DFT results

When UAl2 (Fd-3m) is measured, the formation enthalpy is -92.3 kJ/mol, or -0.319 eV/atom (C15, 298 K). According to r2SCAN meta-GGA, cubic Laves phase uranium dialuminide has a formation energy per atom of -0.27 eV atom⁻¹.